DFT results

## Sc$_3$AuGa$_2$ (space group P4/mmm, No. 123)
SOGGA results
lowest zone-center optical phonon frequency (negative if imaginary): 74.54 cm^-1

## Fe$_4$CoPt$_3$ (space group I4/mmm, No. 139)
PET-OMat-S (machine-learned potential) results
lowest zone-center optical phonon frequency (negative if imaginary): 79.26 cm^-1

## Mn$_2$IrAl (space group F$\bar{4}$3m, No. 216)
MACE-MPA-0 (machine-learned potential) results
lowest zone-center optical phonon frequency (negative if imaginary): 152.8 cm^-1

## SrNiH$_6$ (space group R$\bar{3}$m, No. 166)
MACE-MPA-0+D3(BJ) (machine-learned potential) results
lowest zone-center optical phonon frequency (negative if imaginary): 95.88 cm^-1

## ZrPtIn (space group F$\bar{4}$3m, No. 216)
PBEsol results
lowest zone-center optical phonon frequency (negative if imaginary): 143.2 cm^-1

## InAlBP$_3$ (space group Imm2, No. 44)
SevenNet-l3i5+D3(BJ) (machine-learned potential) results
remark: doubtful: it relaxed to a cell whose proportions differ from the given one's by over 8%
lowest zone-center optical phonon frequency (negative if imaginary): 53.77 cm^-1

## CaIr$_4$Si$_2$ (space group P4$_2$/mnm, No. 136)
PBEsol results
lowest zone-center optical phonon frequency (negative if imaginary): 71.18 cm^-1

## Nb2CSTe (space group P3m1)
rVV10 results
lowest zone-center optical phonon frequency (negative if imaginary): 92.56 cm^-1

## Ti$_6$Pb$_2$O (space group P$\bar{3}$m1, No. 164)
MACE-MPA-0 (machine-learned potential) results
lowest zone-center optical phonon frequency (negative if imaginary): 72.60 cm^-1

## Mg$_3$Pb$_4$Se$_7$ (space group C2/m, No. 12)
PET-OMAD-S (machine-learned potential) results
lowest zone-center optical phonon frequency (negative if imaginary): 39.69 cm^-1

## La$_2$Pd$_6$Zn (space group P$\bar{3}$m1, No. 164)
PET-OMAD-S (machine-learned potential) results
lowest zone-center optical phonon frequency (negative if imaginary): 65.82 cm^-1

## Bi$_2$SeO$_6$ (space group Ccce, No. 68)
SevenNet-0 (machine-learned potential) results
lowest zone-center optical phonon frequency (negative if imaginary): 38.34 cm^-1